DFT results

Al$_2$Ga$_2$BAs$_5$ (R3m), -3.6% uniaxial strain along [0001] by SevenNet-0 (machine-learned potential) => ΔE vs. the undeformed cell 9.520 meV per atom, uniaxial normal stress (compression negative) -3.923 GPa
matlockite-type CaFCl, +1.2% biaxial strain in the (001) plane by DD-r²SCANH => calculated band-gap energy 9.23 eV
Al$_6$TeO$_{12}$ (R$\bar{3}$) by HSE06 hybrid DFT => volume 9.0 Å^3/atom
TlCaNaSi (F$\bar{4}$3m) by rev-vdW-DF2 => volume 24.5 Å^3/atom
GaFeMo (Imm2), spins 120° spiral by r2SCAN meta-GGA (remark: doubtful: it relaxed to a cell whose proportions differ from the given one's by over 8%) => D(E) averaged from about 0.4 eV below to about 0.4 eV above E$_F$ 0.605 states/eV per atom, largest local spin magnetic moment μ$_{spin}$ 2.176 Bohr magnetons, relative energy ΔE (FM start = 0) -73.66 meV per Fe atom
AlTi$_4$C$_2$S (P$\bar{6}$m2) by r2SCAN meta-GGA => ρ 4.310 g/cm^3, average nearest-neighbor distance 2.270 Å, lattice parameter a 3.132 Å, c lattice constant 12.45 Å, mean S-site bond distance (CN = 6) 2.488 Å
ZrMnO4 (P21/c), at 6 GPa by r2SCAN meta-GGA => longest O–neighbour distance in the first coordination sphere 2.116 Å, volumetric strain -2.650 %
AlCu (R$\bar{3}$m) by DFT-LDA (remark: doubtful: it includes the strain energy of another functional's geometry) => energy per atom referenced to the Cmcm structure 84.21 meV per atom
MgGeO$_3$ (P2$_1$/m), +3% uniaxial strain along [010], other dimensions held by HSE06+D3 => electron effective mass 0.39 mₑ
weberite-type NbLa$_3$O$_7$ (Pnma) by r2SCAN meta-GGA => heat of formation -3.58 eV/atom
coesite (SiO$_2$) by DFT (PBEsol) => electron effective mass 0.47 mₑ; vs observed: SiO2 (amorphous): electron mass 0.5 m_e (film, tunnelling effective mass, thermally grown thin oxide, Fowler-Nordheim tunnelling)
Mo$_2$SSe$_2$Te (P3m1), +3% biaxial strain in the (0001) plane by r²SCAN+rVV10 => lattice parameter a 3.429 Å, c lattice constant 13.00 Å, ρ 6.395 g/cm^3, average nearest-neighbor distance 2.550 Å, shortest bond length from Se to its first coordination sphere 2.547 Å, longest Se–neighbour distance in the first coordination sphere 2.569 Å
Hf$_2$Te$_3$OCl$_4$ (Cm) by GW (G₀W₀@r²SCAN) => calculated band-gap energy 2.38 eV
LiAg$_2$SbS$_4$ (I$\bar{4}$2m) by HSE06 hybrid DFT => heat of formation -0.43 eV/atom
Fe4Ni5Pt (Amm2) by HSE06 hybrid DFT => D(E) averaged from about 0.2 eV below to about 0.2 eV above E$_F$ 0.261 states/eV per atom, near-E$_F$ spin polarization -13.99 %, largest local spin magnetic moment μ$_{spin}$ 3.357 Bohr magnetons
PbBa$_2$Te$_3$ (P$\bar{3}$m1) by mBEEF (remark: doubtful) => direction-averaged hole mass m$_h$ (harmonic mean) 0.640 mₑ
MgZnTe2O8 (P2), on the lattice of MgZnW2O8 by DFT (PBEsol) => average nearest-neighbor distance 1.923 Å, mean Te-site bond distance (CN = 6) 1.958 Å
In$_3$CuAs$_2$S$_2$ (P$\bar{4}$m2) by PET-MAD-S 1.6 (machine-learned potential) => elastic modulus C$_{44}$ 37.15 GPa, Hill-averaged Poisson ratio 0.305, longitudinal sound velocity v$_l$ (polycrystalline) 4.282 km s⁻¹, transverse acoustic velocity v$_T$ in polycrystalline form 2.268 km s⁻¹, Debye temperature from elastic constants 259.3 K
SrCu2O2 (I41/amd), +0.75% uniaxial strain along [110] by MACE-MPA-0+D3(BJ) (machine-learned potential) => volume 14.5 Å^3/atom
C2F6S (P21/m) by evGW0@r²SCAN => calculated min. direct gap 9.449 eV
Pd$_3$Ba$_2$O$_5$ (Cmmm), at 10 GPa by DFT (PBEsol) => D(E) averaged from about 0.2 eV below to about 0.2 eV above E$_F$ 0.554 states/eV per atom
SnPt$_2$Sc (Cmcm) by MACE-MPA-0 (machine-learned potential) => softest optical mode frequency at q = 0 (negative if unstable) 62.22 1/cm
ZnWO4 (P2/c), -1% uniaxial strain along [001] by SevenNet-0 (machine-learned potential) => ΔE vs. the undeformed cell 0.587 meV per atom, uniaxial normal stress (compression negative) -1.630 GPa
β-O (R-3m), +2% biaxial strain in the (0001) plane by HSE06+D3 => largest local spin magnetic moment μ$_{spin}$ 0.831 Bohr magnetons, ΔE vs. the undeformed cell -0.947 meV per atom, mean in-plane stress (negative in compression) 0.139 GPa